Calculated properties

LAK on r2SCAN geometries predicts that an In atom (with a share of the trapped electrons; neighbours O at 2.17, 2.28 and 2.34 Å; nearest metal In at 2.97 Å; 3.02 Å from the defect) at interstitial H (charge -1; as a hydroxyl; nearest metals Ga at 2.5 Å, Ga at 2.5 Å, Ga at 2.8 Å, Ga at 2.9 Å and In at 3.0 Å) in InGaZnO4 in the amorphous state (remark: such values missed their lab check, which had only other elements; a learned potential made the glass; metals trap two of the electrons, and in HSE06 such forms are almost never as stable as charge +1; includes a lasting rearrangement of the glass) has a ¹¹⁵In NMR quadrupolar coupling parameter C_Q of -353 MHz and an asymmetry parameter η of the electric field gradient tensor of 0.58. detailed balance with unit sticking on RPBE//rev-vdW-DF2 predicts that BF3(ads) on Mo(111) (remark: the same calculation in rev-vdW-DF2 missed its lab check on binding energies) has a log10(k_des/s⁻¹) at 200 °C of 11.0, a log10(k_des/s⁻¹) at 300 °C of 11.9 and a log10(k_des/s⁻¹) at 400 °C of 12.4. DLPNO-CCSD(T)/CBS//B3LYP-D4 plus ωB97M-V/SMD solvation gives splitting of Si(OH)F2–CH3 (a cluster mimicking low-k organosilica) at the Si–C bond by HF2⁻ under aqueous conditions (3 extra explicit H2O, [etchant] = 1 M, associative pathway) (remark: this method missed its lab check; B3LYP-D4 and ωB97M-V disagree, so the saddle may be misplaced) an overall free-energy barrier ΔG‡ (25 °C, largest climb from the reactants or any earlier minimum) of 128.6 kJ mol⁻¹ and a log10 of the reaction rate per bond in 1/s from the Eyring equation at 25 °C with 1 M etchant of -9.7. r2SCAN meta-GGA predicts that the germanium–nitrogen complex (Ge_{Ga}–N_{i}) in GaN (gallium(III) nitride) (charge 0, Cs symmetry, atom: the defect's N, with 1 N and 2 Ga as neighbours) has an Einstein frequency along the stiffest axis (all other atoms fixed) of 816 cm^-1, a middle principal Einstein frequency of the atom with the rest of the lattice held fixed of 813 cm^-1 and a lowest vibrational wavenumber from the single-atom partial Hessian (all other atoms frozen) of 348 cm^-1. r2SCAN+rVV10 gives polar orthorhombic (Pca21) HfO2 with Ba on 3.12% of the cation sites and compensating vacancies on 1.56% of the O sites ((001) film at +3% biaxial strain, one quasi-random Hf31BaO63 cell) an average Born effective charge of Ba of 2.82 e, an average Born effective charge of Hf of 5.18 e and an average Born effective charge of O of -2.59 e. rev-vdW-DF2 gives the band of the antisymmetric C-H stretch of CH3 bonded to O (the higher in wavenumber of 2 such; 2 modes per cell) at the reacting site after the step Si-H* + Si(nPr)(OMe)3 → Si-Si(nPr)(OMe)2* + MeOH on Si(100)-(2×1):H with one H bonded to each Si of every dimer (1.2 nm² surface cell) (remark: not checked against measurements; the product may have lower forms) an IR intensity per cell with the field normal to the surface of 2.1 km/mol. r2SCAN+rVV10 gives coherently strained Au on Al(100) (2 ML coverage) a work function, φ of 5.21 eV, a shortest distance between the first layer and substrate Al atoms of 2.71 Å, an abs(μ_spin) per atom (Hirshfeld, top layer) of 0.00 μ_B and a d-band centre of the outermost atomic layer, referenced to the Fermi energy of -3.61 eV. r2SCAN meta-GGA gives N at the (21-31) twin boundary in hcp Ru (one solute atom per 0.93 nm²) (remark: this method missed its lab check) an E_seg at the most stable segregation site, relative to an interstitial site in bulk Ru (negative if bound) of -1.70 eV. ωB97M-V//r2SCAN+rVV10 gives the reaction N-H* + Ru(EtCp)2 → N-Ru(EtCp)* + EtCpH (Ru(EtCp)2 = bis(ethylcyclopentadienyl)ruthenium) at a full inhibitor layer of HCOOH (bound by HCOOH + NH2* → CHO2* + NH3; 4.3 per nm²) on amorphous Si3N4 with surface densities of 4.3 NH2 and 4.3 NH per nm² (surface cell area 1.16 nm²) (remark: not checked against measurements; its edge-sharing tetrahedra may be unusually reactive; one patch of a glass that a learned potential made; the slab has a lower form) an E_TS − E(separated reactants) of 2.33 eV, a reaction barrier from the adsorbed state of 3.57 eV, a ΔE_TS = E_TS(with inhibitor) − E_TS(without inhibitor), best site on each surface of 0.34 eV, a reaction energy before product desorption, relative to the separated reactants of 0.97 eV and a ΔE_r for non-interacting reactants going to non-interacting products of 2.36 eV. HSE06 hybrid DFT predicts that polar orthorhombic (Pca21) ZrO2 with Pb on 6.25% of the cation sites and compensating vacancies on 3.12% of the O sites (stress-free, one quasi-random Zr30Pb2O62 cell) (remark: not checked against measurements) has a lattice constant a of 5.303 Å, a unit-cell parameter b of 5.052 Å and a cell length c of 5.122 Å. rev-vdW-DF2 gives solid Zn(C9H12N2)(acac)2 (C9H12N2 has SMILES c1cc(N2CCCC2)ccn1) (molecular crystal, space group Fdd2, 2 formula units per primitive cell) a D_calc of 1.479 g/cm^3, a length of the shortest crystallographic axis of 11.087 Å, a median of the three unit-cell edge lengths of 12.176 Å and a largest of the lattice parameters a, b and c of 27.391 Å. r2SCAN+rVV10 gives the removal of one surface atom as AlI2(g) on initially bare Al(111), after adsorbing 10.9 I per nm² (0.83 nm² cell) (remark: not checked against measurements; a rebuilt layer, which a real surface needn't reach; an upper bound) an energy required for removal at the least strongly held site found, any ligands being taken from the surface of 2.13 eV. r2SCAN meta-GGA gives a hydrogen interstitial defect in CuAl2 (copper dialuminide) (I4/mcm) (another low-energy configuration, H with 2 neighboring Al, 1.40 Å from the closest Al site of the perfect crystal) a shortest H-Al interatomic distance of 1.65 Å. ωB97M-V/C-PCM//B3LYP-D4 gives the oxidation of the Si-Si bond in the SiGe cluster model SiH2(OH)-Si(GeH3)3 by aqueous H2O2 (with 3 extra water molecules treated explicitly, 1 mol L⁻¹ etchant, oxidation via a multistep mechanism) (remark: this method missed its lab check; in ωB97M-V/SMD it lies below a neighboring minimum, so is no barrier from that side) a Gibbs free energy of the first transition state (Si-O bond formation and 2 H transfers) relative to the separated reactants at 25 °C of 87.4 kJ mol⁻¹ and a Gibbs energy ΔG at 25 °C of transition state 2 (2 hydrogen transfers) referenced to infinitely separated reactants of 91.1 kJ mol⁻¹. PBEsol ΔSCF on r2SCAN+rVV10 geometries predicts that an N atom (bonded to 2 C and Zr) of intact adsorbed Zr(NMe2)4 on Rh(111) (clean surface) (θ = 1.01 nm⁻²) (remark: not checked against measurements; the hole is probably overscreened in this small cell; a charge-transfer final state, so the main line may lie higher) has a N 1s binding energy plus the adsorbate-free surface's work function, minus the 1s binding energy of N bonded to 2 C and Zr in gas-phase Zr(NMe2)4 of 0.21 eV. scalar-relativistic CCSD(T) predicts that an isolated pair of neutral Cr and Cs atoms (lowest electronic state found, relative to the separate atoms) (remark: not checked against measurements) has a pair interaction energy at an interatomic distance of 1.8 Å of 7.856 eV and a pair interaction energy at an interatomic distance of 2 Å of 3.641 eV. RPBE//rev-vdW-DF2 gives the CH3C(C)CH* → CH3CC* + CH* reaction on aluminum-terminated γ-TiAl(110) (remark: not checked against measurements) an energy of reaction with all species adsorbed separately of -0.18 eV. r2SCAN meta-GGA gives a Ga atom (bonded to 4 O; 3.56 Å from the defect) at interstitial H (charge -1; as a hydroxyl; nearest metals Ga at 2.4 Å, In at 2.6 Å, Ga at 2.9 Å, Ga at 3.0 Å and Ga at 3.1 Å) in In-Ga-O in the amorphous phase (In:Ga at. ratio 1:1) (remark: not checked against measurements; a learned potential made the glass; metals trap two of the electrons, and in HSE06 such forms are almost never as stable as charge +1; includes a lasting rearrangement of the glass; without the cell's charged background, about 0.2 eV higher per unit of positive charge; with the core hole its sign may differ) an initial-state contribution to the Ga 1s binding energy shift from the average over Ga atoms in the defect-free film of 0.01 eV and a Ga 1s binding energy shift in the initial-state approximation, relative to the same atom without the defect of -0.01 eV. DFT (PBEsol) gives rutile-phase TiO2 with 5 substitutional Hf on the Ti sublattice per 8-formula-unit supercell (one fully relaxed SQS cell, Imm2, axes of the ideal rutile cell, a ≤ b) (remark: not checked against measurements; undoped rutile TiO2 comes out much too soft; includes local shifts around the defects) a site-averaged Ti polar displacement δ_a of 0.106 Å, an average polar displacement of Ti along b of 0.106 Å and an average polar displacement of Ti along c of 0.000 Å. TASK on r2SCAN geometries gives Si3Ge (space group P-4m2) in which As replaces 2.08% of the Ge atoms (2.5×10²⁰ cm⁻³) (ordered alloy, neutral dopants in a periodic supercell, undoped r2SCAN lattice parameters, without SOC) (remark: the same calculation in HSE06 missed its lab check) a calculated ΔE_g on doping (host-like band edges) of -0.050 eV. CCSD(T) with measured sublimation enthalpies and rev-vdW-DF2's formation energy of the solid predicts that the reaction Ru(chd)(CO)3(g) + SiCl4(g) + H2(g) → RuSi(s) + C6H6(g) + 3 CO(g) + 4 HCl(g) (chd: 1,3-cyclohexadiene) has an enthalpy of reaction at 298 K of 3.24 eV. r2SCAN meta-GGA gives interstitial oxygen in amorphous indium gallium zinc oxide (In:Ga:Zn = 1:1:2) (O_a–O_b peroxo species when q = 0, r(O_a–Zn) = 1.96 Å, r(O_a–In) = 2.16 Å, r(O_b–Zn) = 2.00, 2.25 Å) (remark: a learned potential made the glass; not checked against measurements, and a related check on crystals missed; a single hole may be bound too weakly; one site in one model) an effective U parameter (correlation energy) of -0.41 eV. rev-vdW-DF2//r2SCAN+rVV10 gives the reaction RuO4 → RuO3* + O* at a full inhibitor layer of bis(dimethylamino)dimethylsilane (bound by SiMe2(NMe2)2 → SiC4H12N* + C2H6N*; 1.1 per nm²), less one molecule per cell, on clean TiN(100) surface (surface cell area 1.78 nm²) (remark: not checked against measurements; from a constrained structure, not a true saddle; its electronic state is in doubt; other bonds change too) an E_TS − E(separated reactants) of -6.11 eV and a ΔE_TS = E_TS(with inhibitor) − E_TS(without inhibitor), best site on each surface of -0.50 eV. r2SCAN meta-GGA gives an O vacancy with added H near the interface of amorphous Al2O3 on β-Ga2O3(-201) (depth in a-Al2O3 = 1.1 Å, relative to interface 1) (remark: one site in one model; not checked against measurements) a binding energy (positive if bound) relative to interstitial H 5.3 Å into the amorphous Al2O3 (Fermi level at the CBM of β-Ga2O3) of 0.94 eV. rev-vdW-DF2 predicts that substitutional Mg at the Ni site 4.0 Å below the Ni/Si-terminated NiSi(111) surface (b < a < c setting) (remark: this method missed its lab check on pure metals) has a substitution energy ΔE_sub (Mg source: solid Mg, Ni sink: bulk ferromagnetic Ni) of 2.44 eV. HSE06 hybrid DFT predicts that interstitial C in α-Al2O3 (R-3c) (charge +3, spin 1/2, about C1 symmetry, nucleus: O with 1 C at 1.36 Å and 3 Al at 1.91 to 2.17 Å, 1.36 Å from the atom with the most spin) (remark: a lower, rearranged state exists) has a smallest-magnitude principal value of the ¹⁷O hyperfine tensor of -18.6 MHz, a ¹⁷O HFC principal value A_ii (second largest in magnitude) of -20.3 MHz, a ¹⁷O principal hyperfine coupling constant (largest in magnitude) of -65.6 MHz and a core spin-polarisation contribution to A_iso(¹⁷O) of 10.1 MHz. r2SCAN+rVV10 predicts that a ferroelectric Pca2_1 Hf0.5Zr0.5O2(001) film sandwiched between Rh(110) electrodes under short-circuit conditions (8 cation planes thick, ordered alloy, fcc Rh strained to fit the film, abrupt single-domain model, polarization counted from cubic fluorite, polarized from bottom to top, with one O moved from the film's outermost layer into the electrode at the top interface, one per 79 Å², neutral cell, planes counted from the interface that the polarization points away from) (remark: not checked against measurements) has an out-of-plane polar displacement of cations relative to anions in cation layer 2 of 0.28 Å, an out-of-plane polar displacement of cations relative to anions in cation layer 3 of 0.29 Å, an out-of-plane polar displacement of cations relative to anions in cation layer 4 of 0.29 Å, an out-of-plane polar displacement of cations relative to anions in cation layer 5 of 0.29 Å, an out-of-plane polar displacement of cations relative to anions in cation layer 6 of 0.29 Å and an out-of-plane polar displacement of cations relative to anions in cation layer 7 of 0.31 Å. r2SCAN+rVV10 gives a free-standing (001) film of 6 cation layers cut from polar orthorhombic (Pca21) Hf0.5Zr0.5O2 (polar axis c, Hf and Zr in alternate planes, with 1 × (F⁻ added on the positive face and O replaced by F on the negative face) per 26 Å² cell) (remark: not checked against measurements) a mean cation–F bond length for 2-coordinate F on the negatively polarized surface of 2.14 Å, a ⟨q_Bader⟩ of F bound to 2 cations at the P− face of -0.77 e, a mean cation–O bond length for 2-coordinate O on the negatively polarized surface of 1.98 Å, a ⟨q_Bader⟩ of O bound to 2 cations at the P− face of -1.20 e, a mean cation–O bond length for 3-coordinate O on the negatively polarized surface of 2.17 Å and a ⟨q_Bader⟩ of O bound to 3 cations at the P− face of -1.35 e. r2SCAN+rVV10 predicts that the band of the skeletal bend at CH bonded to two C and Hf (the lower in wavenumber of 2 such; 2 modes per cell) at the reacting site before the step O-Hf(C5H5)(NMe2)2* → O-HfH(C5H5)(NMe2)* + MeN=CH2 (earlier: HfCp(NMe2)3 binds at O-H and loses NMe2 as HNMe2) on Q³ α-cristobalite SiO2(101) surface (4.9 SiOH nm⁻²) (1.6 nm² surface cell) (remark: not checked against measurements) has an IR intensity per cell with the field normal to the surface of 1.1 km/mol. DFT (PBEsol) predicts that the band of the antisymmetric Ir-O stretch of O bonded to three Ir (8 modes per cell) on Ir(111), with a quarter layer of O in fcc hollows (2×2) (1.0 nm² surface cell) has a mean length of the bonds involved in the stretch of 2.036 Å. HSE06 hybrid DFT predicts that S on O's site in monoclinic HfO2 (P21/c) (charge +3, spin 1/2, on the O site with 3 Hf at a mean 2.08 Å, about C1 symmetry, nucleus: Hf with 6 O at 2.01 to 2.29 Å and 1 S at 2.49 Å, 2.49 Å from the atom with the most spin) (remark: this charge is never the stable one; the isotropic part lacks core polarization) has a principal component of A(¹⁷⁷Hf) with the smallest absolute value of -7.33 MHz, an intermediate-magnitude principal value of the ¹⁷⁷Hf hyperfine tensor of -8.97 MHz and a ¹⁷⁷Hf HFC principal value A_ii (greatest in magnitude) of -10.9 MHz. r2SCAN+rVV10 predicts that SiH(NMe2)3 adsorbed on bare monoclinic ZrO2(-111) (coverage 0.75 per nm², intact) has an E_def,surf of 1.82 eV, an adsorbate contribution to the deformation energy of 4.25 eV, an interaction term of the adsorption energy, with adsorbate and surface in their deformed geometries of -7.95 eV and a nonlocal dispersion component of E_ads of -0.87 eV.